GGA-PBE gives Ga2Al3P5 in I-4m2 a unit cell dimension a of 3.896 Å, a length of lattice vector c of 27.48 Å, a density ρ of 2.987 g/cm3, an avg. NN distance rNN of 2.383 Å, a shortest Al–neighbor distance in the first coordination shell of 2.380 Å and a distance from aluminum to the furthest atom in its first coordination sphere of 2.384 Å.
GGA-PBEsol predicts that a freestanding sheet of Bi2In2SeTe5 has a theoretical minimum direct energy gap of 0.596 eV.